Compound, System, Functional, Remark, Change in electron barrier height at the top interface relative to the stoichiometric interface [eV]
orthorhombic (Pca2_1) Hf0.5Zr0.5O2(001) ferroelectric capacitor with W(110) electrodes at zero bias, "8 cation planes thick, ordered alloy, bcc W strained to fit the film, abrupt single-domain model, polarization counted from cubic fluorite, with Mg in place of all the outermost cations and 1 O removed for each outermost cation at its top interface, polarized away from the top interface", PBEsol on r²SCAN+rVV10 geometries, not checked against measurements; the film became distorted at an interface, 1.08
orthorhombic (Pca2_1) ZrO2(001) ferroelectric capacitor with Mo(110) electrodes at zero bias, "8 cation planes thick, bcc Mo strained to fit the film, abrupt single-domain model, polarization counted from cubic fluorite, with 1/2 H added for each outermost cation at its top interface, polarized away from the top interface", r²SCAN+rVV10, not checked against measurements, 0.14
a shorted capacitor of polar (Pca21) HfO2 (001) between W(110) electrodes, "8 cation planes thick, bcc W strained to fit the film, abrupt single-domain model, polarization counted from cubic fluorite, with 1/2 O removed for each outermost cation at its top interface, polarized toward the top interface", RPBE on r²SCAN+rVV10 geometries, not checked against measurements, -0.81
a shorted capacitor of polar (Pca21) Hf0.5Zr0.5O2 (001) between Si-ended CoSi2(001) electrodes, "8 cation planes thick, ordered alloy, fluorite-type CoSi2 strained to fit the film, abrupt single-domain model, polarization counted from cubic fluorite, with 1/2 O added and 1/2 H added for each outermost cation at its top interface, polarized away from the top interface", PBEsol on r²SCAN+rVV10 geometries, not checked against measurements; the electrode is strained by up to 5.1%; an electrode reconstructed, 0.75